Calculated properties

We ran r²SCAN+D3(BJ) on CsLiSnBr5Cl (P1) and found that its formation energy referenced to the P312 phases of CsLiSnCl6 and CsLiSnBr6 is -0.996 meV per atom.